When an adlayer of Cp on Si-terminated hexagonal MoSi2(10-11) (1.78 nm² of surface per periodic cell) is calculated with optB88-vdW//rev-vdW-DF2 (remark: not checked against measurements), the integral formation energy per adsorbate at 0.6 nm⁻², CH4(g)/H2(g) references is 5.31 eV and the integral formation energy per adsorbate at 1.7 nm⁻², CH4(g)/H2(g) references is 5.52 eV.

When the CHC/C54-TiSi2(131) adlayer (Si/Ti-terminated substrate, axes a < b < c) (1.11 nm² of surface per periodic cell) is calculated with optB88-vdW//rev-vdW-DF2 (remark: not checked against measurements), the integral formation energy per adsorbate at 0.9 nm⁻², CH4(g)/H2(g) references is 2.45 eV, the integral formation energy per adsorbate at 1.8 nm⁻², CH4(g)/H2(g) references is 2.44 eV, the integral formation energy per adsorbate at 2.7 nm⁻², CH4(g)/H2(g) references is 2.53 eV, the integral formation energy per adsorbate at 4.5 nm⁻², CH4(g)/H2(g) references is 2.71 eV and the integral formation energy per adsorbate at 5.4 nm⁻², CH4(g)/H2(g) references is 2.80 eV.

We ran RPBE//rev-vdW-DF2 on adsorbed layer of Br atoms on Mo(111) (1.2 nm² of surface per periodic cell) (remark: the surface itself rearranges) and found that its mean formation energy per adsorbate at 12.5 per nm², against Br2(g) is -1.13 eV.

When an adlayer of tmm on Ru(10-15) (1.35 nm² cell, tmm: trimethylenemethane) is calculated with optB88-vdW//rev-vdW-DF2 (remark: lies above a mixture of thinner and denser layers in rev-vdW-DF2), the integral formation energy per adsorbate at 2.2 nm⁻², CH4(g)/H2(g) references is 2.19 eV.